Compound, Space group, Case, Theory, Result
CsCu2NbSe2S2, Cc, -, r2SCAN+rVV10, density 4.62 g/cm³; cohesive energy 4.37 eV/atom
BaTi4O3N3, I4/mmm, -, r²SCAN, calculated band gap 0.0 eV
Sc2Sn3Bi, I41/amd, -, r²SCAN, energy of formation -0.4 eV/atom
Y2RuIr intermetallic, Pmma, (0 1 1) surface plane, r²SCAN, work function 2.7 eV